Calculated properties

- rhombohedral LaAlO3, substitutional magnesium on the aluminum site next to hydrogen at an interstitial site, C1 geometry, q = -2: PBEsol at r2SCAN's lattice (remark: may depend on the cell's size and k-points) mean distance from H to 2 La neighbours (for the defect's H) 2.019 Å